DFT results

Formula & Space group & Method & Remark & Result & lab value \\
\hline
rhombohedral Bi2Se3 & R-3m & BEEF-vdW & - & calculated least direct gap 0.75 eV & band gap 0.3 eV (298 K) \\
CsCu$_{2}$I$_{3}$ & Cmcm, orthorhombic & r²SCAN+D3 & - & calculated least direct gap 2.40 eV & - \\
fluorite-type SrCl2 & Fm-3m & MS2 & without LO-TO splitting & top optical phonon 183 cm⁻¹ & - \\
TbMnO$_{3}$ & Pnma, orthorhombic & r²SCANh & in its own antiferromagnetic order; 4f moments left out & net moment 0.00 μB per atom & - \\